DFT results

## TaMoIr6 (#187)
r²SCAN results
average Ta Bader charge: 1.77 e
average Mo Bader charge: 1.22 e
average Ir Bader charge: -0.50 e